Computed values

C15 ZrZn2 (Fd-3m) (5 GPa) was studied in MACE-MPA-0 (machine-learned potential) (remark: without LO-TO splitting), where its ω_max(Γ) equals 237 1/cm.
Within PET-MAD-S 1.6 (machine-learned potential), Ge1 Si1 V1 (I4mm) (remark: without LO-TO splitting) is found to have an ω_max(Γ) of 332 1/cm.
Within PBE+D3(BJ), ordered WSe1.5Te0.5 (P-3m1) (remark: without LO-TO splitting) is found to have an ω_max(Γ) of 300 1/cm.
Within PBE, hafnium carbide (P6_3mc) (remark: without LO-TO splitting) is found to have an ω_max(Γ) of 654 1/cm.